{"compound": "La5Ru2Ga", "space_group": "Fmmm", "system": "Zn substituting for Ga, 1 in 4", "method": "PBEsol", "substitution energy [eV]": 0.70}
{"compound": "AuGaSe2", "space_group": "P42/m", "system": "I substituting for Se, 1 in 16", "method": "HSE06", "substitution energy [eV]": 1.79}
{"compound": "FeBa3N3", "space_group": "P63/m", "system": "N-site C, 1 in 12", "method": "PBEsol", "substitution energy [eV]": 2.16}
{"compound": "Rb4CdP2", "space_group": "R-3m", "system": "S substituting for P, 1 in 8", "method": "HSE06", "remark": "doubtful", "substitution energy [eV]": -0.80}